First-principles data

Rb2LiMnH6 [P-3m1] / PET-OMat-S (machine-learned potential) / elastic constant C44: 2.47 GPa / Poisson's ratio (Hill average): 0.266 / longitudinal speed of sound in a polycrystal: 3.123 km/s / transverse speed of sound in a polycrystal: 1.763 km/s / elastic Debye temperature: 236.0 K
Cu5Al3 [P3m1] / PBEsol / elastic constant C44: 45.91 GPa / Poisson's ratio (Hill average): 0.351 / longitudinal speed of sound in a polycrystal: 5.322 km/s / transverse speed of sound in a polycrystal: 2.550 km/s / elastic Debye temperature: 364.1 K
C5As4 [R3c] / r2SCAN+D3(BJ) (remark: doubtful: the cell is unstable against strain in DFT) / elastic constant C44: 4.79 GPa / Poisson's ratio (Hill average): 0.270
Hf4Pd5In [P4/mmm] / SevenNet-l3i5 (machine-learned potential) / elastic constant C44: 14.30 GPa / Poisson's ratio (Hill average): 0.439 / longitudinal speed of sound in a polycrystal: 3.429 km/s / transverse speed of sound in a polycrystal: 1.131 km/s / elastic Debye temperature: 144.6 K
ordered Mg0.4Hg0.6S0.2Se0.8 [R3m] / PET-OMat-S (machine-learned potential) / elastic constant C44: 13.46 GPa / Poisson's ratio (Hill average): 0.343 / longitudinal speed of sound in a polycrystal: 3.306 km/s / transverse speed of sound in a polycrystal: 1.615 km/s / elastic Debye temperature: 176.8 K
Sc4SbS3 [I4/mmm] / MACE-MPA-0 (machine-learned potential) / elastic constant C44: 34.42 GPa / Poisson's ratio (Hill average): 0.246 / longitudinal speed of sound in a polycrystal: 5.908 km/s / transverse speed of sound in a polycrystal: 3.431 km/s / elastic Debye temperature: 418.9 K
Nb3Pt2 [I4/mmm] / PET-MAD-S 1.6 (machine-learned potential) / elastic constant C44: 60.46 GPa / Poisson's ratio (Hill average): 0.384 / longitudinal speed of sound in a polycrystal: 4.199 km/s / transverse speed of sound in a polycrystal: 1.821 km/s / elastic Debye temperature: 237.3 K
Hf6NiGa2 [P-62m] / PET-OMat-S (machine-learned potential) / elastic constant C44: 71.63 GPa / Poisson's ratio (Hill average): 0.305 / longitudinal speed of sound in a polycrystal: 3.893 km/s / transverse speed of sound in a polycrystal: 2.061 km/s / elastic Debye temperature: 255.4 K